## gallium nitride, As_N–Fe_Ga, charge +2, spin 5/2, about Cs symmetry, nucleus: Ga with 3 N at 1.89 to 1.90 Å and 1 As at 2.42 Å, 4.0 Å from the atom with the most spin, mean of 2 alike
PBEsol on HSE06 geometries results
remark: a state with opposed spins is lower; not HSE06's ground state; not a gapped ground state in this method; the isotropic part lacks core polarization
isotropic hf interaction constant a of ⁶⁹Ga: -5.49 MHz
axial hyperfine coupling constant b of ⁶⁹Ga (with A∥ = a + 2b): 2.98 MHz

## β-gallium oxide [C2/m], Cd_Ga, charge 0, spin 1/2, on the Ga site with 6 O at a mean 2.00 Å, about C1 symmetry, nucleus: Ga with 6 O at 1.94 to 2.03 Å, 2.02 Å from the atom with the most spin
HSE06 results
remark: the isotropic part lacks core polarization
isotropic hf interaction constant a of ⁶⁹Ga: -45.3 MHz
axial hyperfine coupling constant b of ⁶⁹Ga (with A∥ = a + 2b): 0.16 MHz

## zinc-blende GaAs [F-43m], Au on Ga's site, charge +1, spin 3/2, about C3v symmetry, nucleus: Ga with 4 As at 2.45 to 2.47 Å, 4.04 Å from the atom with the most spin, mean of 3 alike
r²SCAN on HSE06 geometries results
remark: the ground state is unsure; the isotropic part lacks core polarization; in a test radical the isotropic part was over 25% off the all-electron value
isotropic hf interaction constant a of ⁶⁹Ga: -4.58 MHz
axial hyperfine coupling constant b of ⁶⁹Ga (with A∥ = a + 2b): 1.78 MHz

## IGZO [P2/m], Li_Zn–Sn_Ga, Ga and Zn ordered in rows, charge +1, spin 1/2, about C1 symmetry, nucleus: Ga with 5 O at 1.86 to 2.10 Å, 1.98 Å from the atom with the most spin
r²SCAN on HSE06 geometries results
remark: the isotropic part lacks core polarization; in a test radical the isotropic part was over 25% off the all-electron value
isotropic hf interaction constant a of ⁶⁹Ga: -64.2 MHz
axial hyperfine coupling constant b of ⁶⁹Ga (with A∥ = a + 2b): -1.24 MHz